{"formula": "Ru(Me-amd)2(CO)2 adsorbed on Ru(10-15) precovered with 17.7 Si per nm²", "case": "1.69 nm² cell, Me-amd: N,N'-dimethylacetamidinate", "xc": "RPBE//rev-vdW-DF2", "remark": "the same calculation in rev-vdW-DF2 missed its lab check on clean surfaces; the layer is metastable", "adsorption energy (negative if bound) [eV]": -0.13}